Computed values

* gaseous RuF3, name: ruthenium trifluoride: ωB97M-V//ωB97X-D3(BJ) Ru 4d share of the extra electron's orbital in the relaxed anion 79 %, Ru 5s share of the extra electron's orbital in the relaxed anion 15 %, F 2p share of the extra electron's orbital in the relaxed anion 4 %, root-mean-square radius of the extra electron's orbital in the relaxed anion 1.2 Å